First-principles data

We ran r2SCAN meta-GGA on MgCd3SeTe3 [P3m1] (-2.4% biaxial strain in the (0001) plane) and found that its threshold energy for strong absorption (10 per micrometer) is 2.906 eV, its optical reflectance for 589 nm light is 22.95 %, its refractive index at 589 nm is 2.831, its extinction coefficient at 589 nm is 0.144, its refractive index at 193 nm is 1.788 and its extinction coefficient at 193 nm is 2.075.
When unstrained ZnO (P63mc) is measured, the refractive index is 2.029 (at 589 nm). When ZnO [P3m1] (-1.2% uniaxial strain along [11-20]) is calculated with DD-RSH-CAM, the threshold energy for strong absorption (10 per micrometer) is 3.421 eV, the optical reflectance for 589 nm light is 9.715 %, the refractive index at 589 nm is 1.906, the extinction coefficient at 589 nm is 0.000, the refractive index at 193 nm is 1.847 and the extinction coefficient at 193 nm is 0.327.
We ran DFT (PBEsol) on Ca3Sn2GeF18 [R32] and found that its threshold energy for strong absorption (10 per micrometer) is 6.451 eV, its optical reflectance for 589 nm light is 3.741 %, its refractive index at 589 nm is 1.480, its extinction coefficient at 589 nm is 0.000, its refractive index at 193 nm is 1.746 and its extinction coefficient at 193 nm is 0.144.
When Cd2Mg2Se3Te [P3m1] is calculated with HSE06 hybrid DFT, the threshold energy for strong absorption (10 per micrometer) is 3.440 eV, the optical reflectance for 589 nm light is 18.12 %, the refractive index at 589 nm is 2.482, the extinction coefficient at 589 nm is 0.039, the refractive index at 193 nm is 2.224 and the extinction coefficient at 193 nm is 1.905.
When SiC2N4 [Pn-3m] (+3.6% biaxial strain in the (111) plane, other dimensions held) is calculated with evGW@r²SCAN, the threshold energy for strong absorption (10 per micrometer) is 8.331 eV, the optical reflectance for 589 nm light is 3.727 %, the refractive index at 589 nm is 1.478, the extinction coefficient at 589 nm is 0.000, the refractive index at 193 nm is 1.675 and the extinction coefficient at 193 nm is 0.000.
When PbMg2Cl6 [P-31m] (+3.38% shear strain between [1-100] and [11-20]) is calculated with HSE06 hybrid DFT, the threshold energy for strong absorption (10 per micrometer) is 5.334 eV, the optical reflectance for 589 nm light is 8.820 %, the refractive index at 589 nm is 1.845, the extinction coefficient at 589 nm is 0.000, the refractive index at 193 nm is 2.345 and the extinction coefficient at 193 nm is 0.641.
When NaHSe [C2/m] is calculated with DFT-LDA (remark: doubtful: it relaxed to a cell whose proportions differ from the given one's by over 8%), the threshold energy for strong absorption (10 per micrometer) is 3.429 eV, the optical reflectance for 589 nm light is 14.27 %, the refractive index at 589 nm is 2.214, the extinction coefficient at 589 nm is 0.017, the refractive index at 193 nm is 1.517 and the extinction coefficient at 193 nm is 1.196.
In experiments on unstrained MoO3 (Pnma), the refractive index is 2.3. When molybdic oxide-II [P2_1/m] (-0.5% (001) biaxial strain) is calculated with HSE06 hybrid DFT, the threshold energy for strong absorption (10 per micrometer) is 4.292 eV, the optical reflectance for 589 nm light is 17.41 %, the refractive index at 589 nm is 2.432, the extinction coefficient at 589 nm is 0.000, the refractive index at 193 nm is 1.876 and the extinction coefficient at 193 nm is 1.795.
We ran HSE06 hybrid DFT on Ca2ScBiSn2O9 [Cmmm] and found that its threshold energy for strong absorption (10 per micrometer) is 4.152 eV, its optical reflectance for 589 nm light is 13.78 %, its refractive index at 589 nm is 2.181, its extinction coefficient at 589 nm is 0.000, its refractive index at 193 nm is 1.776 and its extinction coefficient at 193 nm is 1.200.
When SrCa4MgSe6 [C2/m] is calculated with HSE06 hybrid DFT, the threshold energy for strong absorption (10 per micrometer) is 4.159 eV, the optical reflectance for 589 nm light is 16.13 %, the refractive index at 589 nm is 2.342, the extinction coefficient at 589 nm is 0.000, the refractive index at 193 nm is 2.591 and the extinction coefficient at 193 nm is 1.632.
We ran HSE06 hybrid DFT on Na2TaVS4 [P-6m2] and found that its threshold energy for strong absorption (10 per micrometer) is 1.907 eV, its optical reflectance for 589 nm light is 36.39 %, its refractive index at 589 nm is 3.865, its extinction coefficient at 589 nm is 0.798, its refractive index at 193 nm is 2.359 and its extinction coefficient at 193 nm is 1.843.
In experiments on TiO2 (Pbca), the refractive index is 2.7 (brookite). When brookite titania is calculated with TPSS, the threshold energy for strong absorption (10 per micrometer) is 3.014 eV, the optical reflectance for 589 nm light is 24.35 %, the refractive index at 589 nm is 2.948, the extinction coefficient at 589 nm is 0.000, the refractive index at 193 nm is 2.266 and the extinction coefficient at 193 nm is 1.154.
We ran r2SCAN meta-GGA on MgAsP [C222] (+2.25% [001]/[010] shear strain) and found that its threshold energy for strong absorption (10 per micrometer) is 2.360 eV, its optical reflectance for 589 nm light is 33.18 %, its refractive index at 589 nm is 3.709, its extinction coefficient at 589 nm is 0.161, its refractive index at 193 nm is 1.588 and its extinction coefficient at 193 nm is 2.541.
Experiment gives SrF2 (Fm-3m) at ambient pressure a refractive index of 1.442 (at 589 nm, 298 K). When Ni2In-type SrF2 [P63/mmc] (at 12 GPa) is calculated with HSE06 hybrid DFT, the threshold energy for strong absorption (10 per micrometer) is 9.962 eV, the optical reflectance for 589 nm light is 4.542 %, the refractive index at 589 nm is 1.542, the extinction coefficient at 589 nm is 0.000, the refractive index at 193 nm is 1.616 and the extinction coefficient at 193 nm is 0.000.
When Ag2HgSnS2Se2 [C2] is calculated with HSE06 hybrid DFT, the threshold energy for strong absorption (10 per micrometer) is 2.005 eV, the optical reflectance for 589 nm light is 26.93 %, the refractive index at 589 nm is 3.043, the extinction coefficient at 589 nm is 0.559, the refractive index at 193 nm is 2.264 and the extinction coefficient at 193 nm is 1.401.
We ran HSE06 hybrid DFT on BaCu3InS4 [Ama2] and found that its threshold energy for strong absorption (10 per micrometer) is 2.990 eV, its optical reflectance for 589 nm light is 22.31 %, its refractive index at 589 nm is 2.790, its extinction coefficient at 589 nm is 0.007, its refractive index at 193 nm is 2.552 and its extinction coefficient at 193 nm is 1.443.
When CaGeC2O6 [R-3] (on the lattice of CaSnC2O6) is calculated with HSE06 hybrid DFT, the threshold energy for strong absorption (10 per micrometer) is 5.121 eV, the optical reflectance for 589 nm light is 8.662 %, the refractive index at 589 nm is 1.834, the extinction coefficient at 589 nm is 0.000, the refractive index at 193 nm is 1.789 and the extinction coefficient at 193 nm is 0.595.
We ran r2SCAN meta-GGA on silver tetracyanoborate (AgBC4N4) [P-43m] (-0.8% (001) biaxial strain) and found that its threshold energy for strong absorption (10 per micrometer) is 4.570 eV, its optical reflectance for 589 nm light is 6.597 %, its refractive index at 589 nm is 1.691, its extinction coefficient at 589 nm is 0.000, its refractive index at 193 nm is 1.593 and its extinction coefficient at 193 nm is 0.006.
We ran Hartree-Fock on CaSbO3 [R-3] and found that its threshold energy for strong absorption (10 per micrometer) is 9.619 eV, its optical reflectance for 589 nm light is 7.336 %, its refractive index at 589 nm is 1.743, its extinction coefficient at 589 nm is 0.000, its refractive index at 193 nm is 1.879 and its extinction coefficient at 193 nm is 0.000.
When Al7N2P5 [I-4m2] is calculated with r2SCAN meta-GGA, the threshold energy for strong absorption (10 per micrometer) is 3.123 eV, the optical reflectance for 589 nm light is 25.13 %, the refractive index at 589 nm is 3.008, the refractive index at 193 nm is 2.102 and the extinction coefficient at 193 nm is 2.809.
When CuPN2 [I-42d] (-2.4% (001) biaxial strain) is calculated with DFT (PBEsol), the threshold energy for strong absorption (10 per micrometer) is 3.073 eV, the optical reflectance for 589 nm light is 23.16 %, the refractive index at 589 nm is 2.856, the extinction coefficient at 589 nm is 0.001, the refractive index at 193 nm is 2.218 and the extinction coefficient at 193 nm is 0.886.
When InAl3As3P [Amm2] is calculated with r2SCAN meta-GGA, the threshold energy for strong absorption (10 per micrometer) is 2.856 eV, the optical reflectance for 589 nm light is 29.87 %, the refractive index at 589 nm is 3.409, the extinction coefficient at 589 nm is 0.055, the refractive index at 193 nm is 1.452 and the extinction coefficient at 193 nm is 2.654.
We ran r²SCAN+rVV10 on SeOCl2 [P21/m] and found that its threshold energy for strong absorption (10 per micrometer) is 3.638 eV, its optical reflectance for 589 nm light is 13.33 %, its refractive index at 589 nm is 2.150, its extinction coefficient at 589 nm is 0.000, its refractive index at 193 nm is 1.303 and its extinction coefficient at 193 nm is 0.467.
Experimentally, ZnSiN2 (Pna21) has a refractive index of 2.205 (film, at 676.4 nm, along c, TE max guided mode, assumed to be n_z). We ran DFT (PBEsol) on orthorhombic zinc silicon nitride (+3.6% [100]/[010] shear strain) and found that its threshold energy for strong absorption (10 per micrometer) is 4.774 eV, its optical reflectance for 589 nm light is 16.50 %, its refractive index at 589 nm is 2.368, its extinction coefficient at 589 nm is 0.000, its refractive index at 193 nm is 2.869 and its extinction coefficient at 193 nm is 1.309.